## wurtzite ZnO [P63mc], Ag on Zn's site next to Mg on Zn's site, charge 0, spin 1/2, about C1 symmetry, nucleus: Zn with 4 O at 1.96 to 1.99 Å, 3.06 Å from the atom with the most spin
hybrid DFT (HSE06) results
quadrupole coupling constant of ⁶⁷Zn: 6.92 MHz
quadrupolar asymmetry parameter ηQ: 0.83
N↑ − N↓ in the atom's Voronoi cell: 0.003 electrons
s-orbital spin population in the atom's PAW sphere: -0.001 electrons
spin-up minus spin-down p occupation in the atom's PAW sphere: -0.001 electrons
atomic d spin population ρd (PAW sphere): 0.005 electrons